DFT results

| crystal | symmetry | system | method | single-axis r.m.s. vibration amplitude of ruthenium at 298 K calculated with the PBEsol functional [angstrom] |
|---|---|---|---|---|
| Zr6RuBi2 | P-62m | element: Ru | PBEsol, harmonic | 0.105 |